Q: What does rev-vdW-DF2 give for the reaction SiH3CH3* → CH3* + SiH3* on Si-terminated MnP-type RhSi(011) (axes b < a < c) precovered with 8.8 Cl per nm² (1.58 nm² cell) (remark: the saddle has no imaginary mode on a rigid slab)?
A: The length of the breaking C-Si bond in the transition state is 2.10 angstrom, the net charge on the adsorbate at the saddle point (Bader partitioning) is 0.20 e and the ΔZPE‡ (forward) is -0.02 eV.